BaZnSb2Te5 [Cmcm, No. 63] / HSEsol (remark: the crystal is unstable) / energy liberated on incorporation of O2: 9.08 eV per molecule
BaSb2Te4 [P2_1/c, No. 14] / HSEsol (remark: the crystal is unstable) / energy liberated on incorporation of O2: 4.95 eV per molecule
marcasite-type OsP2 [Pnnm] / r2SCAN+rVV10 / energy liberated on incorporation of O2: 5.33 eV per molecule / first-step O2 uptake by mass: 31.7 %
In2Se3 [R3m, No. 160] / r2SCAN+rVV10 / energy liberated on incorporation of O2: 4.11 eV per molecule / first-step O2 uptake by mass: 10.3 %
spinel CdIn2S4 / DFT (r2SCAN) / energy liberated on incorporation of O2: 3.85 eV per molecule / first-step O2 uptake by mass: 40.8 %
IrP2 [P2_1/c, No. 14] / r2SCAN+rVV10 / energy liberated on incorporation of O2: 5.10 eV per molecule / first-step O2 uptake by mass: 23.6 %
Cu3TaSe3S [R3m] / DFT (r2SCAN) / energy liberated on incorporation of O2: 5.78 eV per molecule / first-step O2 uptake by mass: 3.1 %
GaSe [P-6m2] / r2SCAN+rVV10 / energy liberated on incorporation of O2: 6.38 eV per molecule / first-step O2 uptake by mass: 5.4 %
NaInSe2 [I4_1/amd, No. 141] / r2SCAN+rVV10 (remark: the crystal is unstable) / energy liberated on incorporation of O2: 3.85 eV per molecule
ZnSb2Te4 [Fd-3m, No. 227] / HSEsol (remark: the crystal is unstable) / energy liberated on incorporation of O2: 4.95 eV per molecule
MgCd2As2 [P42/nmc] / r2SCAN+rVV10 (remark: the crystal is unstable) / energy liberated on incorporation of O2: 10.01 eV per molecule
alpha-As2Te3 [C2/m, No. 12] / hybrid DFT (HSE06) / energy liberated on incorporation of O2: 4.05 eV per molecule / first-step O2 uptake by mass: 9.0 %
SbAsS3 [P2_1/c, No. 14] / DFT (r2SCAN) (remark: the crystal is unstable) / energy liberated on incorporation of O2: 3.85 eV per molecule
LiCuIn2Te4 [Pc, No. 7] / r2SCAN+rVV10 (remark: the crystal is unstable) / energy liberated on incorporation of O2: 5.10 eV per molecule